First-principles data

YSc2InN4 (space group I4/mmm), +4.5% [110]/[001] shear strain; r²SCAN; calculated band gap: 0.98 eV
Ni6MoSi6 (space group P6/mmm), +2.4% (0001) biaxial strain, out-of-plane dimension fixed; MACE-MPA-0 (machine-learned potential); lowest zone-centre optic mode frequency (negative when imaginary): -62.77 cm^-1
Mg2Zn2SeTe3 (space group Fmm2); r²SCAN; volume per atom: 29.3 A^3/atom
Fe2Co3Ni3 (space group Fmmm), -4.5% strain applied along the [010] axis; GGA-PBEsol; a: 7.083 Å; cell length b: 6.661 Å; c-axis lattice parameter: 7.125 Å; ρ: 9.180 g/cm³; mean nearest-neighbour (NN) spacing: 2.431 Å; minimum distance from Fe to its nearest neighbors: 2.431 Å
W2Se3Te, atomically thin sheet, under an in-plane biaxial strain of -2%; MACE-MPA-0+D3(BJ) (machine-learned potential); strain energy: 11.65 meV/atom; mean in-plane 2D stress (positive = tensile): -2.909 N/m
B2Te5 (space group I4/m); PET-OMat-S (machine-learned potential); modulus of rigidity (Hill average): 16.89 GPa; isotropic Young's modulus in the Voigt–Reuss–Hill (VRH) scheme: 41.88 GPa; C11: 55.29 GPa; C12: -0.14 GPa; C13: 12.30 GPa; C33: 96.57 GPa
BiSb5Se3Te6, atomically thin sheet; GGA-PBEsol; a: 4.174 Å; cell length b: 21.73 Å; mean nearest-neighbour (NN) spacing: 2.970 Å; thickness d from the bottommost to the topmost atom: 7.107 Å; minimum distance from Se to its nearest neighbors: 2.985 Å; distance from Se to its farthest first-shell neighbor: 3.042 Å
ZrTiSn2S8 (space group C2/m), -3.6% isotropic strain within the (001) plane; r²SCAN; distance from Sn to its farthest first-shell neighbor: 2.584 Å; out-of-plane strain normal to (001): 1.599 %
ZrCuPb2 (space group P4/nmm), +3.6% biaxial strain in the (001) plane; GGA-PBEsol; DOS within ~0.2 eV of EF: 0.547 states/eV per atom; average in-plane stress (tensile positive): 3.833 GPa
Ga3AlSb4 (space group P-4m2); r²SCAN; volume per atom: 29.0 A^3/atom
Ti2SiO6 (space group C2), -3% axial strain along [001] at fixed cross-section; AM05 (remark: doubtful); directionally averaged hole effective mass (harmonic mean): 1.880 m0; strain energy: 3.181 meV/atom; tension-positive uniaxial stress: -1.259 GPa
Ga4TeSe3 (space group P-3m1), P-3m1 configuration, 0% heteroatomic pairs; r2SCAN+D4 (remark: doubtful: it includes the strain energy of another functional's geometry); formation energy: -0.59 eV per atom